First-principles data

With r2SCAN+rVV10 shifted to the HSE06 gap, we obtain for AmSn3I8 (P3m1, #156) a calculated excess of the optical onset over the energy gap of 0.28 eV, a direct absorption edge (α = 10 μm⁻¹) of 3.67 eV, an absorption coefficient at 589 nm from direct transitions of 3.2 per μm and a theoretical maximum power conversion efficiency of a 0.5 μm thick solar cell from direct absorption of 23.5 %.